DFT-PBEsol predicts that the band of the O-H stretch of OH bonded to Si (2 modes per cell) at the reacting site after the step O-SiMe3* + WF6 → O-WF5* + SiMe3F (earlier: SiMe3(NMe2) binds at O-H and loses NMe2 as HNMe2) on hydroxylated α-cristobalite SiO2(101) (single silanols, 4.9 OH/nm²) (1.6 nm² cell) (remark: the product may have lower forms) has an average bond length for the stretching mode of 0.972 Å.